Calculated properties

| compound | space group | case | theory | remark | formation energy [eV] |
|---|---|---|---|---|---|
| TaTi3Si2Ge2 | Pmm2 | neutral Ta-on-Ge antisite (site 1 of 2), 32-atom cell, from the pure elements | vdW-DF-cx | doubtful: it includes the strain energy of another functional's geometry | 1.05 |
| tetragonal Hf5Rh4Cu | P4/mmm, no. 123 | neutral vacant copper site (Va_Cu), 40-atom supercell, referenced to the pure elements | PET-OMat-S (machine-learned potential) | - | 1.30 |
| Al4B3P3As4 | R3m | neutral P-on-As antisite (site 4 of 4), 56-atom cell, from the pure elements | DFT-r2SCAN | - | -0.61 |
| tetragonal SrPdZnGa2 | I-4m2, no. 119 | neutral vacant palladium site (Va_Pd), 25-atom supercell, referenced to the pure elements | vdW-DF2 | doubtful: it includes the strain energy of another functional's geometry | 1.00 |
| tetragonal Nb3W2Mo | P4mm, no. 99 | neutral vacant tungsten site (Va_W) (14-fold site), 24-atom supercell, referenced to the pure elements | DFT-r2SCAN | - | 3.94 |
| monoclinic MgHfTi2O7 | C2, no. 5 | neutral lithium interstitial (Li_i), 33-atom supercell, referenced to the pure elements | DFT-r2SCAN | - | -0.70 |
| rhombohedral Ta2V3Ni | R-3m, no. 166 | neutral antisite tantalum on the nickel sublattice (Ta_Ni), 24-atom supercell, referenced to the pure elements | DFT-r2SCAN | - | 0.58 |
| hexagonal LaPtAs | P63/mmc, no. 194 | neutral antisite platinum on the arsenic sublattice (Pt_As), 36-atom supercell, referenced to the pure elements | DFT-r2SCAN | - | 1.31 |
| tetragonal AgIn3As2S2 | P-4m2, no. 115 | neutral vacant sulfur site (Va_S), 32-atom supercell, referenced to the pure elements | DFT-HSE06 | doubtful: it includes the strain energy of another functional's geometry | 2.53 |
| cubic Cs2NaTiF6 | Fm-3m, no. 225 | neutral vacant cesium site (Va_Cs), 30-atom supercell, referenced to the pure elements | DFT-HSE06 | doubtful: it includes the strain energy of another functional's geometry | 2.65 |
| hexagonal CaNi5 | P6/mmm, no. 191 | neutral vacant calcium site (Va_Ca), Ni-rich case, periodic cell with 36 atoms | DFT-PBEsol | - | 3.17 |
| trigonal Sn3PtS6Se2 | P3m1, no. 156 | neutral antisite sulfur on the selenium sublattice (S_Se) (next to 3 Pt), 36-atom supercell, referenced to the pure elements | rVV10 | - | -0.18 |